Compound  Space group  System  Method  Remark  Result
La4Ag3Zn  P4/mmm, no. 123  gold substitutional on zinc, 1 in every 4 substituted  PET-OMAD-S (machine-learned potential)  -  substitution energy E_sub -0.99 eV
IrRh2Pt (11-20) surface  R-3m, no. 166  slab thickness = 8.1 Å  SevenNet-0 (machine-learned potential)  -  surface energy per unit area 2.08 J m-2
La3AuGa3Ge2  P31m  Zn substituting for Au, 1 in 6  DFT-HSE06  doubtful: the cells may differ in a second way, such as a distortion that only some of them made, so their differences needn't come from the stated change  electronic density of states near the Fermi level (within about 0.4 eV) 0.348 states/eV per atom
WRhPt (110) surface  I4mm, no. 107  slab thickness = 9.7 Å  DFT (LDA)  -  electron work function 4.98 eV